Simulation summary

Crystal, Space group, Theory, Remark, Result
Rb2Mo(O2)4, "P21/c, monoclinic", r2SCANh, -, theoretical least direct gap 2.94 eV; theoretical band gap with spin-orbit coupling 2.88 eV; density 3.71 g/cm³; energy above competing phases 299 meV/atom
KDyCdTe3, "Cmcm, orthorhombic", HSE06, 4f levels left out, theoretical least direct gap 2.21 eV
HgCrTeO6, "P312, trigonal", HSE06, -, theoretical least direct gap 2.20 eV; theoretical band gap with spin-orbit coupling 2.04 eV
Na3Ag3W2O6F6, "R-3, rhombohedral", HSE06, -, theoretical least direct gap 4.31 eV; theoretical band gap with spin-orbit coupling 3.97 eV